{"formula": "excess sulfur atom in a-W₂N", "case": "in one cell, at the highest saddle of the easiest endless path, with nearby atoms W 2.29, W 2.35, W 2.38, W 2.40, W 2.40, N 2.48, N 2.59 Å away, without zero-point energy", "xc": "RPBE on rescaled r2SCAN geometries", "remark": "not checked against measurements; the glass itself settled at a saddle, which makes this unsure; a cell of the glass isn't fully settled; the settled glass's own saddles weren't calculated, which makes the barrier unsure; for H in metallic glasses such barriers are mostly above the measured ones; a learned potential made the glass", "activation energy for permeation per atom relative to triplet S₂ gas [eV]": 2.70}
{"formula": "ruthenium monosilicide", "sg": "Pm3̄m", "case": "vacancy-mediated migration of Os, Os substituting for Si together with an Si vacancy as the initial state, whose lowest-energy solute-vacancy complex places Os on an Ru site", "xc": "RPBE on r2SCAN geometries", "remark": "the same calculation in r2SCAN missed its lab check; may not be converged with the cell's size", "extrinsic diffusion activation energy (fixed vacancy concentration) [eV]": 1.19}
{"formula": "layered hexagonal AlN (constrained planar) with 16.7% of the cations replaced by Y in complete columns along the c axis", "case": "Al₄₀Y₈N₄₈ periodic cell, no epitaxial constraint, relaxed lattice", "xc": "HSE06 on r2SCAN+rVV10 geometries", "remark": "not checked against measurements", "ΔE_VBM with respect to the wurtzite phase (aligned at anion sites) [eV]": 1.39, "conduction band minimum relative to that of the wurtzite phase, anion-aligned [eV]": -0.41}
{"formula": "CH₃OH on the (111) face of iridium precovered by N,N′-dimethylacetamidinate at 2.5 per nm²", "case": "1.61 nm² cell, Me-amd: N,N'-dimethylacetamidinate", "xc": "optB88-vdW//rev-vdW-DF2", "remark": "the same calculation in rev-vdW-DF2 missed its lab check on clean surfaces", "adsorption energy ΔE_ads (exothermic negative) [eV]": -0.80}
{"formula": "gas-phase dissociation Mo(NMe2)⁺ → Mo + NMe2⁺ (rearranged)", "xc": "ωB97M-V//ωB97X-D3(BJ)", "remark": "not checked against measurements", "D(0 K) [eV]": 1.80}
{"formula": "third transition state in the aqueous cleavage of the Si-O bond of SiF3-OSi(NH2)3 (a cluster model of silicon oxynitride) by H3PO4", "case": "3 further explicit waters, etchant at 1 mol/L, associative path; at this point: 2 H transfers", "xc": "ωB97M-V/SMD//B3LYP-D4", "Si(central)–O(leaving) Wiberg index": 0.51, "intrinsic atomic orbital partial charge on the central silicon atom [e]": 1.92, "q_IAO(leaving O) [e]": -0.99}
{"formula": "SiO2 on Si(110)", "case": "Si dangling bond (backed by three Si, a centre of the Pb family) near the interface, 0.9 Å into the Si from interface 1, total charge 0, reaction: Si• + HCl → Si-Cl + H", "xc": "DFT (r2SCAN)", "remark": "one path at one site in one model; not checked against measurements", "ΔE(∞), reactants and products each at infinite separation [eV]": 0.72}
{"formula": "Ru", "sg": "P63/mmc", "case": "N-S pair (interstitial N and S on Ru's site), 96-site supercell, 2.53 Å apart, sharing no host neighbours, N beside 5 Ru", "xc": "DFT (r2SCAN)", "off-centre shift of sulfur relative to its lattice site [Å]": 0.63}
{"formula": "hydroxylated bixbyite In2O3(111), with 3.4 bridging OH per nm²", "case": "O atom (in C2H6InO3; bonded to H and O; donating an H bond to O) of the adsorbed product of the step O-InMe2* + O3 → O-InMe(CH2-OOOH)* (earlier: InMe3 binds at O-H and loses Me as CH4), coverage 0.56 per nm²", "xc": "r2SCAN ΔSCF on r2SCAN+rVV10 geometries", "remark": "not checked against measurements; the product may have lower forms", "O 1s core-level shift in the initial-state approximation (referenced to O bonded to O in gas-phase O₃) [eV]": -1.48}
{"formula": "amorphous HfO₂ with 6.7 OH per nm², then with OH replaced by Cl at 5.0 per nm²", "case": "recoil ejection of Cl from the surface, Cl bonded to 3 Hf atoms of the slab and 2.01 Å lower than the highest atom, initial velocity along the outward normal, 1.19 nm² supercell, T = 0 K", "xc": "r2SCAN molecular dynamics", "remark": "not checked against measurements; a learned potential made the glass", "estimated outward translational energy of the desorbed Cl atom after a recoil of 8.2 eV [eV]": 0.95}
{"formula": "gas-phase conversion of RuO(NH₂)F₃ to RuO(NH₂)₂F₂ via protonolysis by NH₃ with release of HF", "xc": "ωB97X-D3(BJ)", "molar reaction entropy Δ_rS at T = 298 K and p = 1 bar [J/(mol K)]": -19.3, "ΔZPVE from reactants to products [kJ mol⁻¹]": -2.0}
{"formula": "interstitial O near the interface of amorphous SiO2 on amorphous InGaZnO4", "case": "3.7 Å into the amorphous InGaZnO4 from interface 1, bonded to 1 O at charge +2, bonded to 2 Ga + 1 In at charge -2", "xc": "DFT (r2SCAN)", "remark": "one site in one model; the glass itself may hold the carrier; includes a wider rearrangement of the stack; the defect moves or rebonds away from this site; not converged with the cell's size; its depth differs with its charge; the same calculation in HSE06 missed its lab check", "trap energy E_T − E_V for the 0/-2 transition, with respect to the a-InGaZnO₄ valence band [eV]": 1.03}
{"formula": "(100)-oriented LiF surface", "case": "reaction Li* + F* + CF3COOH(g) → Li vacancy + Li(CF3COO)(g) + HF(g) at a top Li atom (originally bonded to 5 F), lateral cell area of 1.18 nm²", "xc": "ωB97M-V//r2SCAN+rVV10", "remark": "r2SCAN+rVV10 missed its lab check on which materials etch", "overall reaction energy, normalized per atom removed [eV]": 3.45}
{"formula": "osmium monosilicide", "sg": "Pm3̄m", "case": "randomly placed Os atoms on Si sites, orientational average without atomic motion, starting from ferromagnetic order, defects on 12% of silicon positions or 6.1 out of 100 sites in the crystal", "xc": "PBEsol + Kubo-Greenwood", "remark": "spin-orbit coupling, which is left out, would probably raise it; relaxed without spin", "residual electrical resistivity of the up-spin subband alone (initial moments taken as spin up) [μΩ cm]": 310, "residual electrical resistivity of the down-spin subband alone (initial moments taken as spin up) [μΩ cm]": 310}
{"formula": "Zn₂SnO₄ (P₄₁₂₂) doped with 1.5×10^21 cm^-3 W on Zn sites (6.25% substitution)", "case": "neutral dopant in a periodic supercell, site coordinated by 6 O, undoped r2SCAN lattice parameters, site symmetry 2, without SOC", "xc": "LAK on r2SCAN geometries", "remark": "the same calculation in HSE06 missed its lab check", "calculated carrier-induced bandgap shift at matched electron density (undoped host, uniform neutralising background) [eV]": -0.008, "shift of the absorption edge to higher energy in the dopant-free host with the same number of extra electrons in jellium [eV]": 1.353, "optical effective mass of the undoped host with the same number of electrons added in a jellium background [m_e]": 0.465, "bare plasma energy of the jellium-doped host at the same electron density [eV]": 2.14}
{"formula": "cubic yttrium oxide", "case": "F substitutional on O neighboring a Hf substitutional on Y, charge -2, spin 1, on the Y site with 6 O at a mean 2.28 Å, about C1 symmetry, nucleus: Y with 6 O at 2.24 to 2.39 Å, 3.79 Å from the atom with the most spin", "xc": "r2SCAN on HSE06 geometries", "site spin magnetisation (Voronoi-cell integration) [electrons]": 0.134}
{"formula": "cluster of 4 Au atoms on the bare NiAl(110) surface", "case": "most stable 3D or vertical isomer", "xc": "r2SCAN+rVV10", "minimum intra-cluster Au-Au bond length [Å]": 2.69, "d_min to surface Ni [Å]": 2.51, "net Bader charge of the cluster [e]": -2.18, "Hirshfeld net spin population N↑ − N↓ of the cluster [μ_B]": 0.0, "adhesion energy relative to the free cluster frozen in its supported geometry (positive = bound) [eV]": 8.93}
{"formula": "h-boron nitride", "sg": "P6₃/mmc", "case": "Al substitutional on B neighboring a B antisite on the N site, at the measured lattice, charge -2, atom: N with 2 B at 1.41 Å and 1 Al at 1.77 Å, 1.8 Å from the defect", "xc": "DFT (r2SCAN)", "ground-state Bader charge of N [e]": -2.26, "N Bader charge variation ΔQ with respect to the perfect lattice [e]": -0.04}
{"formula": "amorphous gallium zinc oxide with an atomic Ga:Zn ratio of 1:5", "case": "Ga atom (bonded to 4 O; 2.63 Å from the defect) at an O vacancy (charge 0; the missing O was bonded to 1 Ga and 3 Zn; nearest metals Zn at 1.5 Å, Zn at 1.6 Å, Zn at 1.6 Å, Ga at 2.6 Å and Zn at 3.2 Å)", "xc": "DFT (r2SCAN)", "remark": "such values missed their lab check; a learned potential made the glass", "quadrupole interaction constant C_Q of the ⁷¹Ga nucleus [MHz]": -18.3, "η_Q": 0.74}
{"formula": "ZB indium phosphide", "case": "Mg substitutional on In neighboring a Si substitutional on In, charge 0, Cs symmetry, local vibrational mode: the 6th highest of 12 found about its light atoms", "xc": "DFT (r2SCAN)", "remark": "further local modes may be missing; may lie within the host's longitudinal optical band", "harmonic frequency ω [cm^-1]": 347, "ω_harm (²⁶Mg substituted for ²⁴Mg at the defect Mg) [cm^-1]": 346}
{"formula": "pristine AlN (101̄0) facet", "case": "F atom (bonded to Al of the surface) of reacted BF3 (split into BF2 (on Al and N) and F (on Al)), adsorbed at a surface density of 1.08 × 10¹⁴ per cm²", "xc": "HSE06 ΔSCF on r2SCAN+rVV10 geometries", "remark": "its lab check passed, but had no case like this; other products may be lower", "F 1s binding energy (referenced to the vacuum level of the adsorbate-free surface, calibrated to one measured line) [eV]": 689.10}
{"formula": "beta-silicon nitride", "case": "Os substitutional on Si, charge +1, spin 1/2, about Cs symmetry, nucleus: Si with 4 N at 1.73 Å, 5.36 Å from the atom with the most spin, mean of 2 alike", "xc": "r2SCAN on HSE06 geometries", "remark": "the isotropic part lacks core polarization", "²⁹Si isotropic hyperfine coupling constant [MHz]": -3.05, "anisotropic ²⁹Si hyperfine constant b (A∥ = a + 2b) [MHz]": -0.38}
{"formula": "pristine MgO (100) facet", "case": "surface Mg atom (bonded to 5 O, and to O of the adsorbate; level with the adsorbate-free surface's top heavy atom; one of 2 alike) beside intact adsorbed CoCp(CO)2, adsorbed at a surface density of 0.71 × 10¹⁴ per cm²", "xc": "r2SCAN+rVV10", "shortest Mg–O bond [Å]": 2.10, "largest bond length d(Mg–O) [Å]": 2.12, "r(Mg_surf–O_ads) [Å]": 2.46}
{"formula": "gaseous InH3(AsH3)", "case": "name: (arsine)trihydridoindium", "xc": "r2SCAN-D4//ωB97X-D3(BJ)", "remark": "not checked against measurements", "adiabatic EA (anion rearranges during geometry optimization) [eV]": 0.76, "vertical detachment energy of the rearranged negative ion [eV]": 2.42}
{"formula": "the reaction Si2H6* → SiH3SiH2* + H* on Mo(110) precovered with 3.6 Br per nm²", "case": "1.12 nm² cell", "xc": "harmonic transition-state theory on RPBE//rev-vdW-DF2", "remark": "may be too fast, as any rise to the separated fragments isn't counted; a reactant or product has no intact minimum; further bonds break past the saddle", "log10 of the reactive sticking probability at 300 °C, assuming no blocking by the layer": 0.0}
{"formula": "monoclinic zirconia", "case": "Cl substitutional on O neighboring an O interstitial, charge -2, spin 1/2, on the O site with 3 Zr at a mean 2.09 Å, about C1 symmetry, nucleus: Zr with 7 O at 2.05 to 2.28 Å, 5.63 Å from the atom with the most spin", "xc": "DD-PBE0 on HSE06 geometries", "site spin magnetisation (Voronoi-cell integration) [electrons]": 0.004}
{"formula": "copper dialuminide", "sg": "I4/mcm", "case": "randomly placed Nb atoms on Al sites, 9% of Al sites, equivalent to 6.2 per 100 total lattice sites", "xc": "r2SCAN on PBEsol geometries", "N(E_F) [states/(eV atom)]": 0.35}
{"formula": "MgAl2O4 spinel", "sg": "Fd-3m", "case": "Sc on Al's site, with the pure elements as reservoirs", "xc": "r2SCAN with HSE06 band edges", "remark": "not checked against measurements", "defect formation energy with E_F halfway between the VBM and CBM [eV]": -0.57, "defect charge state q (E_F at midgap) [e]": 0.00}
{"formula": "lead zirconate", "sg": "Pbam", "case": "Er substitutional on Pb, on the 4h site with 8 O neighbours at a mean 2.73 Å, elemental reservoirs", "xc": "rev-vdW-DF2 with HSE06 band edges", "remark": "the guest's 4f shell is frozen; not checked against measurements", "defect formation energy with E_F halfway between the VBM and CBM [eV]": -5.18, "defect charge state q (E_F at midgap) [e]": 1}
{"formula": "F transfer to the surface (MoF₆* → MoF₅* + F*) on the Si-terminated (112) slab of tetragonal MoSi₂ with a preadsorbed I layer of 4.8 atoms nm⁻²", "case": "simulation cell of 1.24 nm² in the surface plane", "xc": "optB88-vdW//rev-vdW-DF2", "remark": "the same calculation in rev-vdW-DF2 missed its lab check on clean surfaces' barriers; the surface itself rearranges; the layer rearranges into a higher form than its reference, and a lower one may exist; a ligand has nearly left the adsorbed molecule", "activation barrier relative to the adsorbed reactant [eV]": 0.26}
{"formula": "hydroxylated alpha-Al₂O₃ (0001) carrying 15.3 × 10¹⁴ bridging OH/cm²", "case": "band of the O-H stretch of hydrogen-bonded OH bonded to two Al (the lower in wavenumber of 2 such; one mode per cell) at the reacting site after the step O-H* + MoOCl4 → O-MoOCl3* + HCl, lateral cell size 1.4 nm²", "xc": "r2SCAN+rVV10", "remark": "the product may have lower forms", "⟨d⟩ of the stretching bonds [Å]": 0.972, "longitudinal interatomic force constant (Cartesian IFC) of the bond [eV/Å²]": 44.0, "H···Cl hydrogen-bond length [Å]": 2.29}
{"formula": "otherwise hydrogen-terminated Ge(110) surface", "case": "band of the Ge-P stretch of PH2 bonded to Ge (one mode per cell) at the reacting site after the step PH3(g) → PH2* + H* (at two bonded surface atoms (bare Ge and bare Ge)), lateral cell size 1.4 nm²", "xc": "rev-vdW-DF2", "remark": "the product may have lower forms", "harmonic frequency ω [cm^-1]": 321}